Calculated properties

Task: estimate the harmonic transition-state theory on RPBE//rev-vdW-DF2 result for the reaction Ti(CH3)2(Cp)* → Ti(CH3)2* + (Cp)* on Si-terminated C54-TiSi2(111) (remark: the path may rise further; only an estimate, as no saddle converged).
Answer: log10 of the forward rate coefficient in s⁻¹ at 200 °C -1.9, log10 of the forward rate coefficient in s⁻¹ at 300 °C 0.6 and log10 of the forward rate coefficient in s⁻¹ at 400 °C 2.4

Q: What does B2GP-PLYP-D3(BJ)//ωB97X-D3(BJ) give for the gas-phase EI fragmentation pathway WCl3Br + e⁻ → WCl2Br + Cl⁺ + 2e⁻ (remark: not checked against measurements)?
A: The thermochemical onset at 0 K is 16.83 eV.

Task: estimate the r²SCAN ΔSCF on r²SCAN+rVV10 geometries result for a C atom (bonded to H, O and C, and to Mo of the surface) of intact adsorbed benzaldehyde on bare Mo(110) (coverage 0.89 per nm²) (remark: its lab check passed, but had no case like this).
Answer: binding energy E_b of the carbon 1s level with respect to the Fermi energy after calibration to one experimental line 285.72 eV

Q: What does HISS give for oxygen vacancy in amorphous InGaZnO4 (cooling rate 3 K/ps) (168-atom supercell, sample 1) (remark: a learned potential made the glass; not checked against measurements; corrected for the glass's own relaxation)?
A: The CTL (+2/0) depth from the CBM, most stable site at each charge is 0.04 eV.

Q: What does self-consistent HSE06 on r²SCAN+rVV10 geometries give for the short-circuited CoSi2/o-ZrO2/CoSi2 heterostructure (polar Pca2_1 phase, Co-terminated electrodes, all layers (001)-oriented) (ferroelectric: 8 cation layers, single domain, electrodes: fluorite-type CoSi2 strained to the ferroelectric, interfaces: abrupt, polarization reference: cubic fluorite) (remark: not checked against measurements; a hybrid is unreliable in the metal)?
A: The out-of-plane electric field in the film (negative when opposite to the polarization) is 7.3 MV/cm.

Q: What does rev-vdW-DF2 give for the reaction Ti(CH3CH(CH2)CH3)Br3* + H* → TiBr3* + CH3CH(CH3)CH3* on Al-terminated γ-TiAl(110) (remark: a much lower path may exist)?
A: The d(Ti–C) at the transition state for the bond being cleaved is 2.31 Å, the C···H distance in the TS geometry (bond making) is 1.64 Å, the magnitude of the TS imaginary frequency with the slab atoms held fixed is 659 1/cm, the Bader charge on the adsorbate in the transition state (net) is -1.58 e and the E_ZPE(TS) − E_ZPE(IS) is -0.03 eV.

Task: estimate the B3LYP-D4/C-PCM result for the third transition state in the aqueous cleavage of the Si-O bond of Si(OH)3-OAl(OH)3⁻ (a cluster model of a silicate of Al) by HF with H3O⁺ (3 further explicit waters, etchant at 1 mol/L, its parts already together, associative path; at this point: H transfer).
Answer: d(Si–O) for the bond to the leaving group 1.676 Å and magnitude of the imaginary frequency ν‡ 500 1/cm

Q: What does DD-r²SCAN give for substitutional Ti on the Mg site in rock-salt magnesium oxide (lowest-energy configuration for each charge state) (remark: not checked against measurements)?
A: The principal value of the isotropic elastic dipole tensor, P, for q = +2 and E_F = E_VBM (positive = expansive) is 3.2 eV.

Task: estimate the harmonic transition-state theory on optB88-vdW//rev-vdW-DF2 result for *CH2CHC + *O → *CHCHC + *OH on Ir(211) (remark: the same calculation in rev-vdW-DF2 missed its lab check on barriers).
Answer: log10 k_fwd (s⁻¹ per site, unit coverages) at 200 °C -2.9, log10 k_fwd (s⁻¹ per site, unit coverages) at 300 °C 0.0, log10 k_fwd (s⁻¹ per site, unit coverages) at 400 °C 2.1 and log10 of the backward rate constant in site⁻¹ s⁻¹ at 300 °C and unit coverages -2.7

Q: What does BEEF-vdW + harmonic transition-state theory on rescaled rev-vdW-DF2 geometries and vibrations give for outward migration of fluorine at the Al/Rh-terminated (110) surface of RhAl (1.3 F atoms/nm², from its most stable site 2.15 to 4.3 Å deep to that on the surface) (remark: not checked against measurements)?
A: The log₁₀ k (T = 200 °C, k in s⁻¹) is 8.7, the log₁₀ k (T = 300 °C, k in s⁻¹) is 9.4 and the log₁₀ k (T = 400 °C, k in s⁻¹) is 9.9.

Task: estimate the r²SCAN+rVV10 result for Ca-Si codoped zincblende AlN with 12.5% and 12.5% of the cations replaced, respectively (cell and ions relaxed to zero stress, single Al36Ca6Si6N48 SQS cell).
Answer: mean atomic charge of Al from Bader analysis 2.49 e, mean atomic charge of Si from Bader analysis 3.12 e, mean atomic charge of Ca from Bader analysis 1.42 e and mean atomic charge of N from Bader analysis -2.43 e

Task: estimate the GGA-PBEsol result for wurtzite AlN with B on 4.17% of the cation sites ((0001) film at -1% biaxial strain, one quasi-random Al46B2N48 cell, uniform polarization reversal through the layered hexagonal structure).
Answer: P_s = ΔP/2 along the c axis 140.9 μC/cm2

Task: estimate the RPBE//r²SCAN+rVV10 result for the removal of one surface atom as Al(g) on clean Al(100) surface after uptake of 0.8 Cl atoms/nm² (periodic surface cell, 1.27 nm² in area) (remark: not checked against measurements; an upper bound).
Answer: removal energy at the easiest site found, with any ligands taken from the surface 3.27 eV

Q: What does r²SCAN molecular dynamics give for one impact of a neutral 50 eV Ar atom on initially bare Cu(111), after adding 9.1 Cl per nm² (incident along the normal, aimed at a point 0.1 Å from the middle of the widest gap between the top atoms, on a line that passes 0.09 Å from Cu 0.5 Å below the top and 1.39 Å from Cu 2.5 Å below the top, slab at 0 K, at the moment of the greatest force on the projectile) (remark: the pseudopotentials make the closest collision's repulsion too high; one trajectory, not a mean)?
A: The F_net on the projectile is 136.7 eV/Å, the distance between the projectile and the nearest Cu atom is 1.22 Å, the depth of the incident particle beneath the highest host atom (negative when above) is -0.60 Å and the E_kin of the projectile is 5.26 eV.

Q: What does HISS give for H_i point defect near the interface of a-HfO2 on a-InGa3Zn2O8 (site in a-InGa3Zn2O8 at 0.9 Å from interface no. 2, bound to 1 O in the +1 state and to 1 Hf plus 2 Zn in the -1 state) (remark: one site in one model; one charge is only metastable; the glass itself may hold the carrier; the same calculation in HSE06 missed its lab check)?
A: The E_t − E_v (+1/-1), a-InGa3Zn2O8 is 4.12 eV.

Task: estimate the CCSD(T)//ωB97X-D3(BJ) result for the ZrFCl + F⁻ channel of DEA to gaseous ZrF2Cl (remark: not checked against measurements).
Answer: thermochemical onset at 0 K 3.61 eV